Simulation summary

harmonic transition-state theory on r2SCAN+rVV10//rev-vdW-DF2 gives the elementary step N2O* + * → NO* + N* on Rh(111) (remark: the same calculation in rev-vdW-DF2 missed its lab check on barriers; the slab's lower magnetic state isn't used) a log10 of the forward rate constant in s⁻¹ at 200 °C of 11.2, a log10 of the forward rate constant in s⁻¹ at 300 °C of 11.4, a log10 of the forward rate constant in s⁻¹ at 400 °C of 11.6, a log10 of the site-normalized backward rate constant in s⁻¹ at unit coverages, 300 °C of -6.3 and a log10 of the reactive sticking coefficient at 300 °C of 0.0.
RPBE//r2SCAN+rVV10 predicts that the reaction P(SiH3)3(g) + Cl* → P(SiH3)2* + SiH3Cl(g) (exchange with a surface group; the two bonds swap partners) at a surface Ge atom on (110) face of germanium capped with chlorine atoms (1.36 nm² surface cell) (remark: not checked against measurements; includes the strain of a crowded layer) has a surface reaction barrier from the adsorbed reactant, E_act of 3.47 eV, an E_TS − E(separated reactants) of 3.65 eV and a barrier for the back reaction of the adsorbed products of 0.07 eV.
optB86b-vdW on r2SCAN geometries gives dissolved Ag in WC (P-6m2) (rich limits set by the pure elements or spontaneous vacancies, ignoring other compounds) (remark: the same calculation in r2SCAN missed its lab check; this route is in doubt) an activation energy for C-vacancy-mediated diffusion at equilibrium under W-rich conditions, referenced to the most stable site of 8.69 eV and an equilibrium E_a for C-vacancy-assisted diffusion from the ground-state site, C-rich of 10.16 eV.
GGA-PBEsol gives a single Cu adatom at an Ag-substituted A-type step of Cu(111), with every second edge atom replaced by Ag (remark: the added element's arrangement is assumed) a step attachment energy at the ascending step edge, relative to the terrace (negative if bound to the step) of -0.594 eV.